Calculations on MgGa9Al2 (P4/mmm) with r²SCAN yield a Fermi-level DOS projected onto Ga 4s orbitals (per eV per Ga atom) of 0.12, a Fermi-level DOS projected onto Ga 4p orbitals (per eV per Ga atom) of 0.26 and a Fermi-level DOS projected onto Al 3p orbitals (per eV per Al atom) of 0.22.
Calculations on CsNbSBr4 (C2) with r2SCAN+rVV10 yield a C44 of 13.4 GPa, a C55 of 8.1 GPa, a C66 of 10.5 GPa, a C15 of 3.8 GPa, a C25 of 0.4 GPa and a C35 of -4.3 GPa.
Calculations on ordered Hf0.5Zr0.5Bi2 (I422) with r2SCAN+rVV10 yield an unscreened Drude plasma frequency ħω_p of 2.26 eV, a lowest bare plasma energy over all polarisations of 2.00 eV, a lowest plasmon energy ħω_pl of 16.81 eV, a percentage of solar radiation absorbed by an opaque slab of 43 %, a luminous transmittance T_lum for a 10 nm thin film of 14 % and a hyperbolic bandwidth of 0.00 eV.
With r²SCAN, we obtain for TiTc4Al (Cmmm) an absorptive part of the interband relative permittivity at 3 eV of 38 and an absorptive part of the interband relative permittivity at 5 eV of 13.
Calculations on Ca2BN2F (Pnma) with r²SCAN yield an electron effective mass m* of 0.78 mₑ.
Calculations on Y2Rh3Zn (R-3m) with r²SCAN yield an average net Bader charge per Y atom of 1.59 e, an average net Bader charge per Rh atom of -1.07 e and an average net Bader charge per Zn atom of 0.03 e.
Calculations on Cr4ZnGaC2 (P-6m2) with r²SCAN yield a n(Ga 4p) per atom summed over filled states of 2.2, an occupied Ga 4p band centre relative to EF of -3.45 eV, a n(C 2p) per atom summed over filled states of 3.3 and an occupied C 2p band centre relative to EF of -4.58 eV.
With r2SCAN+rVV10, we obtain for Cs2ScGaS4 (Fddd) a Vzz(Cs) of 7.78 ×10²¹ V/m², an EFG asymmetry parameter η at the Cs site of 0.52, a Cs quadrupolar coupling constant CQ (absolute value) of 0.645 MHz, a highest nuclear quadrupole resonance frequency of cesium of 0.134 MHz, a Vzz(Sc) of -1.82 ×10²¹ V/m² and an EFG asymmetry parameter η at the Sc site of 0.51.
With r2SCAN+rVV10, we obtain for Tm2(C2O4)3·6H2O (P-1) a formation enthalpy of -1.6 eV/atom.
With r²SCAN, we obtain for RbFeSeS (C2/m) a mean Fe spin magnetic moment including the spin polarization it induces of 4.07 Bohr magnetons.
With r²SCAN, we obtain for Bi6AuO12 (R-3) an average net Bader charge per Bi atom of 2.00 e, an average net Bader charge per Au atom of 1.70 e and an average net Bader charge per O atom of -1.14 e.
With r²SCAN, we obtain for Hf2Ta2C3 (C2/m) an average net Bader charge per Hf atom of 1.60 e, an average net Bader charge per Ta atom of 1.55 e and an average net Bader charge per C atom of -2.10 e.
Calculations on Sr2PtO4 (Cmce) with r²SCAN yield an electron effective mass m* of 1.00 mₑ.
With r2SCAN+rVV10, we obtain for Y5Sb3S (P6_3/mcm) a magnetic moment per atom of 0.0 μB per atom.
Calculations on LiLa2Pt4Ge3 (P-4m2) with r²SCAN yield a mean Bader atomic volume of lithium of 3.2 Å³, a mean Bader atomic volume of lanthanum of 21.2 Å³, a mean Bader atomic volume of platinum of 24.6 Å³ and a mean Bader atomic volume of germanium of 15.9 Å³.
With r²SCAN, we obtain for MnAlPa2O8 (C2/m) a volume per atom of 13 Å^3/atom.